First-principles data

Phosphorus diffusing interstitially in WC in P-6m2 (P replacing C at rest, the C atom expelled, fastest in-plane direction of (001), 1 bar PH3 + 1 bar H2, ideal dilute solution, no compound phase) was studied in RPBE + harmonic transition-state theory on rescaled r2SCAN geometries and vibrations (remark: not checked against measurements; the small cell strains the interstitial, raising its energy; the small cell strains the saddle, raising its energy; the barrier within one plane is at rougher settings; one saddle of the network is mostly a move of host atoms, with an assumed prefactor; one hop wasn't confirmed by a DFT saddle, so a barrier may be higher), where its log10 permeability in atoms/(m·s) at 100 °C equals -85.4, its log10 permeability in atoms/(m·s) at 400 °C equals -37.3 and its log10 permeability in atoms/(m·s) at 800 °C equals -14.8.

Within r2SCAN + harmonic transition-state theory, bromine diffusing interstitially in TiAl3 in I4/mmm (Br replacing Al at rest, the Al atom expelled, fastest in-plane direction of (001), 1 bar HBr + 1 bar H2, ideal dilute solution, no compound phase) (remark: not checked against measurements; one saddle of the network is mostly a move of host atoms, with an assumed prefactor) is found to have a log10 permeability in atoms/(m·s) at 100 °C of -69.2, a log10 permeability in atoms/(m·s) at 400 °C of -30.9 and a log10 permeability in atoms/(m·s) at 800 °C of -13.0.

Phosphorus diffusing interstitially in Pt in Fm-3m (P2 pressure of 1 bar, dilute limit assumed, compound phases excluded) was studied in PBEsol + harmonic transition-state theory on rescaled r2SCAN geometries and vibrations (remark: not checked against measurements; run without spin, though r2SCAN would give the crystal moments; the small cell strains the saddle, raising its energy; beyond the dilute limit, so only a formal value), where its log10 permeability in atoms/(m·s) at 100 °C equals 5.2.

Helium diffusing interstitially in RhAl in Pm-3m (at 1 bar He, assuming a dilute solution and no compound formation) was studied in r2SCAN + harmonic transition-state theory (remark: not checked against measurements), where its log10 permeability in atoms/(m·s) at 100 °C equals -64.7, its log10 permeability in atoms/(m·s) at 400 °C equals -28.2 and its log10 permeability in atoms/(m·s) at 800 °C equals -11.2.

Nitrogen diffusing interstitially in Ti2AlC in P6_3/mmc (fastest diffusion direction, in the (001) plane, p(NH3) = p(H2) = 1 bar, assuming a dilute solution and no compound formation) was studied in PBEsol + harmonic transition-state theory on rescaled r2SCAN geometries and vibrations (remark: not checked against measurements; reaching this path from the most stable site may cost more; beyond the dilute limit, so only a formal value), where its log10 permeability in atoms/(m·s) at 100 °C equals 13.5, its log10 permeability in atoms/(m·s) at 400 °C equals 18.1 and its log10 permeability in atoms/(m·s) at 800 °C equals 20.5.

Phosphorus diffusing interstitially in Al3Sc in Pm-3m (in 1 bar PH3 + 1 bar H2, dilute limit assumed, compound phases excluded) was studied in PBEsol + harmonic transition-state theory on rescaled r2SCAN geometries and vibrations (remark: not checked against measurements), where its log10 permeability in atoms/(m·s) at 400 °C equals -2.0.

Within RPBE + harmonic transition-state theory on rescaled r2SCAN geometries and vibrations, phosphorus diffusing interstitially in Ni3Al in Pm-3m (kick-out path with P replacing Ni, in 1 bar PH3 + 1 bar H2, treated as a dilute solid solution with no compound precipitation) (remark: not checked against measurements; run without spin, though r2SCAN would give the crystal moments; beyond the dilute limit, so only a formal value) is found to have a log10 permeability in atoms/(m·s) at 800 °C of 14.2.

Within r2SCAN+rVV10 + harmonic transition-state theory on rescaled r2SCAN geometries and vibrations, carbon diffusing interstitially in Ta2N in P-31m (C replacing N at rest, the N atom expelled, fastest in-plane direction of (001), 1 bar CH4 + 1 bar H2, ideal dilute solution, no compound phase) (remark: not checked against measurements; the lowest interstitial has a host atom off its site, which may take a high barrier to reach; in the undisturbed crystal it would dissolve less, bind to vacancies more strongly and perhaps move faster; reaching this path from the most stable site may cost more; beyond the dilute limit, so only a formal value) is found to have a log10 permeability in atoms/(m·s) at 100 °C of -22.9, a log10 permeability in atoms/(m·s) at 400 °C of -0.7 and a log10 permeability in atoms/(m·s) at 800 °C of 9.8.

Sulfur diffusing interstitially in ScAl in Pm-3m (S2 pressure of 1 bar, dilute limit assumed, compound phases excluded) was studied in PBEsol + harmonic transition-state theory on rescaled r2SCAN geometries and vibrations (remark: not checked against measurements; the whole cell distorts at a saddle, so it may depend much on the cell's size; beyond the dilute limit, so only a formal value), where its log10 permeability in atoms/(m·s) at 100 °C equals 20.4, its log10 permeability in atoms/(m·s) at 400 °C equals 19.2 and its log10 permeability in atoms/(m·s) at 800 °C equals 18.7.

N migration by the interstitial mechanism in CoSi in P213 (under 1 bar of N2, as if the solution stayed dilute and no compound formed) was studied in r2SCAN + harmonic transition-state theory (remark: not checked against measurements), where its log10 permeability in atoms/(m·s) at 100 °C equals -36.1, its log10 permeability in atoms/(m·s) at 400 °C equals -12.2 and its log10 permeability in atoms/(m·s) at 800 °C equals -1.0.

Within r2SCAN+rVV10 + harmonic transition-state theory on rescaled r2SCAN geometries and vibrations, P migration by the interstitial mechanism in OsAl in Pm-3m (under 1 bar each of PH3 and H2, as if the solution stayed dilute and no compound formed) (remark: not checked against measurements) is found to have a log10 permeability in atoms/(m·s) at 100 °C of -31.5, a log10 permeability in atoms/(m·s) at 400 °C of -7.1 and a log10 permeability in atoms/(m·s) at 800 °C of 4.3.

Within PBEsol + harmonic transition-state theory on rescaled r2SCAN geometries and vibrations, boron diffusing interstitially in Ta in Im-3m (in 1 bar B2H6 + 1 bar H2, dilute limit assumed, compound phases excluded) (remark: the same calculation in r2SCAN missed its lab check on diffusivities; beyond the dilute limit, so only a formal value) is found to have a log10 permeability in atoms/(m·s) at 100 °C of 12.9, a log10 permeability in atoms/(m·s) at 400 °C of 19.5 and a log10 permeability in atoms/(m·s) at 800 °C of 22.6.